First-principles data

HSEsol run on BiIn31Se32S16 (Cm) finished: magnetic moment = 0.00 μB/atom
r²SCAN+rVV10 run on cubic Sc3TlN (Pm-3m) finished: magnetic moment = 0.00 μB/atom
HSE06 run on triclinic Pb4TiO10 (P-1) finished: magnetic moment = 0.00 μB/atom
HSE06 run on monoclinic LaCu2O4 (C2/c) (remark: the magnetic order is undecided) finished: magnetic moment = 0.00 μB/atom
r²SCAN run on cubic Be26SbSe27 (F-43m) finished: magnetic moment = 0.00 μB/atom
r²SCAN run on hexagonal LaIr3Ge2 (P6/mmm) finished: magnetic moment = 0.00 μB/atom
r²SCAN run on orthorhombic CdZn3O4 (Pmn21) finished: magnetic moment = 0.00 μB/atom
r²SCAN+rVV10 run on MnNb3Se8 (P-6m2) finished: magnetic moment = 0.22 μB/atom
r²SCAN+rVV10 run on CsTbMgTe3 (Cmcm) (remark: 4f moments left out) finished: magnetic moment = 0.00 μB/atom
r²SCAN run on cubic Pd20Hg3P6 (Fm-3m) finished: magnetic moment = 0.00 μB/atom
r²SCAN run on orthorhombic YZr2Ga (Cmcm) finished: magnetic moment = 0.00 μB/atom
r²SCAN+D4 run on monoclinic Cd(C4H4N2)(SCN)2 (C2/m) finished: magnetic moment = 0.00 μB/atom
r²SCAN+rVV10 run on MgGa2SnN4 (Pmn21) finished: magnetic moment = 0.00 μB/atom
r²SCAN+rVV10 run on SnHPO3 (P21/c) finished: magnetic moment = 0.00 μB/atom
r²SCAN run on orthorhombic Nb3Be2B4 (Cmmm) finished: magnetic moment = 0.00 μB/atom
r²SCAN+rVV10 run on alpha-NbO2 finished: magnetic moment = 0.00 μB/atom
r²SCAN run on antiperovskite La3InN finished: magnetic moment = 0.00 μB/atom
r²SCAN run on trigonal Mn2Co3Al (P-3m1) finished: magnetic moment = 1.34 μB/atom
r²SCAN run on Sr4ZnO5 (I4) finished: magnetic moment = 0.00 μB/atom
r²SCAN run on TiMn15Ni16 (Fm-3m) finished: magnetic moment = 2.29 μB/atom
r²SCAN run on huntite CaMg3(CO3)4 finished: magnetic moment = 0.00 μB/atom
r²SCAN0 run on monoclinic Cs24Pr7AlO24 (Cm) (remark: 4f moments left out) finished: magnetic moment = 0.00 μB/atom
GGA-PBEsol run on La2Be2O5 (C2/c) finished: magnetic moment = 0.00 μB/atom
r²SCAN run on rhombohedral Bi3InO6 (R-3) finished: magnetic moment = 0.00 μB/atom
r²SCAN run on cubic NiGe (P213) finished: magnetic moment = 0.00 μB/atom
r²SCAN run on hexagonal Pt3B (P6/mmm) finished: magnetic moment = 0.00 μB/atom
HSE06 run on double perovskite Sr2CuTeO6 finished: magnetic moment = 0.00 μB/atom
r²SCAN run on G-phase Nb6Co16Ge7 finished: magnetic moment = 0.00 μB/atom
revTPSS run on hexagonal Tm2Co3Os (P63/mmc) (remark: 4f moments left out; the magnetic order is undecided) finished: magnetic moment = 0.00 μB/atom
r²SCAN run on antiperovskite Fe3NiN finished: magnetic moment = 1.77 μB/atom [expt.: saturation moment per atom = 1.44 μB]
r²SCAN+rVV10 run on tetragonal LiLaAgTe4 (P4/nmm) finished: magnetic moment = 0.00 μB/atom
r²SCAN run on MgZnGe (F-43m) finished: magnetic moment = 0.00 μB/atom